Within r²SCAN, Mg6Ga5Sn (space group Cmmm) is found to have an abs. cross section per particle volume (small sphere in water, 400–700 nm) of 8.7 μm²/μm³ and an abs. cross section per particle volume (small sphere in water, 700–1350 nm) of 2.7 μm²/μm³.

ordered Ba0.5Sr0.5Au (space group P4/mmm) was studied in r²SCAN, where its abs. cross section per particle volume (small sphere in water, 400–700 nm) equals 32 μm²/μm³ and its abs. cross section per particle volume (small sphere in water, 700–1350 nm) equals 12 μm²/μm³.

AgZn2In2 (space group P4/mbm) was studied in r²SCAN, where its abs. cross section per particle volume (small sphere in water, 400–700 nm) equals 5.5 μm²/μm³ and its abs. cross section per particle volume (small sphere in water, 700–1350 nm) equals 1.2 μm²/μm³.

Ba2Ag3InSn4 (space group P-4m2) was studied in r²SCAN, where its abs. cross section per particle volume (small sphere in water, 400–700 nm) equals 16 μm²/μm³ and its abs. cross section per particle volume (small sphere in water, 700–1350 nm) equals 7.8 μm²/μm³.

Pd9Zn2Bi (space group P4/mmm) was studied in r²SCAN, where its abs. cross section per particle volume (small sphere in water, 400–700 nm) equals 14 μm²/μm³ and its abs. cross section per particle volume (small sphere in water, 700–1350 nm) equals 3.7 μm²/μm³.

Within r²SCAN+rVV10, La8SiSe4S3 (space group R-3m) is found to have an abs. cross section per particle volume (small sphere in water, 400–700 nm) of 22 μm²/μm³ and an abs. cross section per particle volume (small sphere in water, 700–1350 nm) of 22 μm²/μm³.

DyVB4 (space group Pbam) was studied in r²SCAN, where its abs. cross section per particle volume (small sphere in water, 400–700 nm) equals 14 μm²/μm³ and its abs. cross section per particle volume (small sphere in water, 700–1350 nm) equals 5.0 μm²/μm³.

Within r²SCAN, Ba2Pd5Pt5 (space group Pmmm) is found to have an abs. cross section per particle volume (small sphere in water, 400–700 nm) of 16 μm²/μm³ and an abs. cross section per particle volume (small sphere in water, 700–1350 nm) of 4.9 μm²/μm³.

Within r²SCAN+rVV10, Ba2Te3 (space group I41/amd) is found to have an abs. cross section per particle volume (small sphere in water, 400–700 nm) of 5.1 μm²/μm³ and an abs. cross section per particle volume (small sphere in water, 700–1350 nm) of 25 μm²/μm³.

Within r²SCAN, NbCuGa (space group Amm2) is found to have an abs. cross section per particle volume (small sphere in water, 400–700 nm) of 15 μm²/μm³ and an abs. cross section per particle volume (small sphere in water, 700–1350 nm) of 3.7 μm²/μm³.

Within r²SCAN, Ru2AlGe (space group Fm-3m) is found to have an abs. cross section per particle volume (small sphere in water, 400–700 nm) of 11 μm²/μm³ and an abs. cross section per particle volume (small sphere in water, 700–1350 nm) of 15 μm²/μm³.

MgPd4Ga3 (space group R-3m) was studied in r²SCAN, where its abs. cross section per particle volume (small sphere in water, 400–700 nm) equals 33 μm²/μm³ and its abs. cross section per particle volume (small sphere in water, 700–1350 nm) equals 1.8 μm²/μm³.

BaNi12B6 (space group R-3m) was studied in r²SCAN, where its abs. cross section per particle volume (small sphere in water, 400–700 nm) equals 19 μm²/μm³ and its abs. cross section per particle volume (small sphere in water, 700–1350 nm) equals 5.3 μm²/μm³.

Within r²SCAN, Mg4In10Ga (space group I4/m) is found to have an abs. cross section per particle volume (small sphere in water, 400–700 nm) of 10 μm²/μm³ and an abs. cross section per particle volume (small sphere in water, 700–1350 nm) of 1.6 μm²/μm³.

Within r²SCAN, Ca2Pt3Si (space group P63/mmc) is found to have an abs. cross section per particle volume (small sphere in water, 400–700 nm) of 20 μm²/μm³ and an abs. cross section per particle volume (small sphere in water, 700–1350 nm) of 4.6 μm²/μm³.

Within r²SCAN, Ba2IrAuGe (space group P4/nmm) is found to have an abs. cross section per particle volume (small sphere in water, 400–700 nm) of 24 μm²/μm³ and an abs. cross section per particle volume (small sphere in water, 700–1350 nm) of 9.5 μm²/μm³.